Calculated properties

Cr3Rh4 [I4/mmm] was studied in DFT-HSE06, where its calculated E_gap equals 0.0 eV.

Within DFT-HSE06, an aluminum dopant on a germanium site (site 2 of 5) in monoclinic Ge5Si [P21] (site fraction 1/20) is found to have a calculated largest E_g near the Fermi energy of 0.392 eV and a calculated electronic gap between occupied and empty levels of 0.000 eV.

A neutral N vacancy (site 6 of 7) in Ga3Al5N7As [Cm] (32-atom cell) was studied in DFT-PBEsol, where its density of states within about 0.4 eV of the Fermi energy equals 0.097 states/eV per atom.

A nickel dopant on a cobalt site in orthorhombic CoCu6Al [Pmmm] (site fraction 1/4) was studied in DFT-PBEsol, where its density of states within about 0.4 eV of the Fermi energy equals 0.476 states/eV per atom, its spin polarisation of the electronic states near the Fermi level equals -7.88 %, its total magnetic moment per cell equals 0.724 μB and its largest on-site spin moment equals 1.233 μB.

Within DFT-PBEsol, a zinc dopant on a gallium site (site 3 of 3) in orthorhombic InGa5P6 [Pmm2] (site fraction 1/10) is found to have a unit-cell parameter a of 3.882 Å, a cell length b of 11.73 Å, a cell parameter along the c axis of 5.481 Å, a mean dopant–neighbour distance over the 4 closest atoms of 2.340 Å and a volumetric strain based on volume per atom of -0.344 %.

tetragonal LiAg3Cl4 [I-42m] was studied in DFT-HSE06, where its calculated E_gap equals 3.4 eV.

Within optB86b-vdW, a neutral germanium-site vacancy (site 4 of 4) in tetragonal Ge3Si4 [I-4m2] (28-atom host supercell, Ge-rich regime) (remark: doubtful: it includes the strain energy of another functional's geometry) is found to have a formation enthalpy of 2.8 eV.

A neutral native germanium interstitial in orthorhombic Ag2FeGeSe4 [Pmn21] (32-atom cell, μ_i = μ_i(pure element)) was studied in SevenNet-l3i5 (machine-learned potential), where its formation enthalpy equals 0.8 eV.